{"compound": "C_O defect near the interface between amorphous HfO2 and the amorphous InGaZn4O7 beneath it", "system": "d_int = 3.7 Å (in a-InGaZn4O7, from interface #1)", "method": "HSE06 hybrid DFT", "remark": "one site in one model; one charge is only metastable; includes a wider rearrangement of the stack; an unsure charge correction; this method missed its lab check", "transition level above valence band of amorphous InGaZn4O7 (+5/+4) [eV]": -1.83}
{"compound": "aqueous cleavage of the Si-C bond of SiF3-C2H5 (a cluster model of a low-k film, as made or after a plasma) by OH⁻", "system": "3 additional explicit H₂O, etchant at 1 mol L⁻¹, associative reaction path", "method": "ωB97M-V/C-PCM//B3LYP-D4", "remark": "this method missed its lab check", "Gibbs energy barrier at 25 °C (largest rise from the reactants or any minimum reached first) [kJ/mol]": 139.2, "log10 of the Eyring rate per bond in s⁻¹ (25 °C, 1 mol/L of etchant)": -11.6}
{"compound": "amorphous oxide of In and Zn in the atomic ratio 1:2", "system": "O atom (of a hydroxyl; neighbours Zn at 1.95 Å (which has 4 O), Zn at 1.97 Å (4 O), Zn at 2.03 Å (4 O); H at 1.028 Å; 1.03 Å from the defect) at interstitial H (charge +1; as a hydroxyl; nearest metals Zn at 2.3 Å, Zn at 2.4 Å, Zn at 2.6 Å, Zn at 2.6 Å and Zn at 2.6 Å)", "method": "LAK with a full core hole on r2SCAN geometries", "remark": "such values missed their lab check; a learned potential made the glass", "shift of the onset of the O K-edge absorption (relative to the same atom without the defect) [eV]": 2.22, "shift of the centroid of the O K-edge absorption (relative to the same atom without the defect) [eV]": 1.29}
{"compound": "decomposition of surface-bound RhCl(CO)2 to surface-bound Rh(CO)2 and Cl on Rh(211) with 11.2 coadsorbed H atoms per nm²", "system": "in-plane cell area 1.07 nm²", "method": "optB88-vdW//rev-vdW-DF2", "remark": "the same calculation in rev-vdW-DF2 missed its lab check on clean surfaces' barriers; the barrier may be too high, as the path starts above the reactants' lowest state", "activation barrier from the adsorbed reactant [eV]": 0.50}